Calculated properties

Within PBEsol, Cr3Si in amorphous form (melt-quenched, collinear ferromagnetic initialisation) (remark: from only one cell; a learned potential made the glass) is found to have a mean local moment magnitude of 0.01 μB and a maximum atomic magnetic moment magnitude of 0.31 μB.